Simulation summary

According to HISS + transition-state theory with r²SCAN prefactors, H_O (one H on an O site) in amorphous In-Sn-Zn oxide with In:Sn:Zn = 3:1:2 (mean over sites) (remark: a learned potential made the glass; not checked against measurements; in r2SCAN it would probably ionise first at some sites) has a log10 of the rate in Hz at 100 °C for the lowest-barrier hop that takes H off a metal and into a hydroxyl, charge +1 of -4.1, a log10 of the rate in Hz at 250 °C for the lowest-barrier hop that takes H off a metal and into a hydroxyl, charge +1 of 0.8 and a log10 of the rate in Hz at 400 °C for the lowest-barrier hop that takes H off a metal and into a hydroxyl, charge +1 of 3.6.